Task: estimate the DFT (PBEsol) result for InGa2Al3N6 (indium gallium aluminum nitride) in Cm.
Answer: formation enthalpy -0.96 eV atom⁻¹